BaMg4Si3(102) (P4/mmm, tetragonal) was studied in r2SCAN, where its adsorption energy of whole H2 in r2SCAN equals -0.07 eV.
thiospinel CuRh2S4(100) was studied in r2SCAN, where its adsorption energy of whole H2 in r2SCAN equals -0.25 eV.
Within r2SCAN, Er3Cu4Ge4(121) (Immm, orthorhombic) is found to have an adsorption energy of whole H2 in r2SCAN of -0.23 eV.